Compound  System  Method  Remark  Infrared intensity (per cell, field normal to the surface) [km/mol]
pristine Ru(0001) slab  band of the symmetric Ru-C stretch of CH3 bonded to three Ru (one mode per cell) at the reacting site after the step InMe3 → InMe2* + Me*, 1.0 nm² cell  rev-vdW-DF2  not checked against measurements; the product may have lower forms  0.1
Si(001)-(2×1) surface terminated with hydrogen except at the reaction site  band of the umbrella of SiH3 bonded to Si (one mode per cell) at the reacting site after the step SiH3Cl(g) → SiH3* + Cl* (at the two atoms of one dimer (bare Si and bare Si)), 2.4 nm² cell  DFT (PBEsol)  not checked against measurements; the product may have lower forms  99
OH-terminated α-cristobalite SiO₂(101) with 4.9 single Si-OH groups per nm²  band of the O-H stretch of hydrogen-bonded OH bonded to Si (one mode per cell) at the reacting site before the step Zr-O-H* + Hf(NMe2)4 → Zr-O-Hf(NMe2)3* + HNMe2 (earlier: ZrCl4 binds at O-H and loses Cl as HCl, then H2O replaces the grafted group's Cl with OH, releasing HCl (three times)), 1.6 nm² cell  r²SCAN+rVV10  not checked against measurements  250
GaAs(110), with one OH on each top Ga and one H on each top As  band of the rock of CH3 bonded to Si (the 3rd highest in wavenumber of 3 such; one mode per cell) at the reacting site after the step O-H* + SiMe3(NMe2) → O-SiMe3* + HNMe2, 1.4 nm² cell  rev-vdW-DF2  not checked against measurements; the product may have lower forms  0.1